Simulation summary

compound, system, method, remark, "E_B(F 1s) − E_B(F 1s, F bonded to C in CF2 gas) [eV]"
hydroxylated monoclinic ZrO2(-111) surface (4.5 bridging OH/nm²), "F atom (in CF; bonded to C) of reacted CF2 (split into CHFO (with OH from the slab, on Zr) and F (on Zr)), coverage 0.75 × 10¹⁴ cm⁻²", PBEsol ΔSCF on r²SCAN+rVV10 geometries, "not checked against measurements; other products may be lower; less sure, as electrons probably drifted into a level that the hole pulls down", -2.18